When the (101) surface of non-polar orthorhombic (Pbcn) HfO2 (with water at a chemical potential of -1.0 eV from a free molecule's energy at 0 K, lowest termination found) is calculated with r2SCAN+rVV10 (remark: not checked against measurements), the water coverage is 7.4 H2O per nm².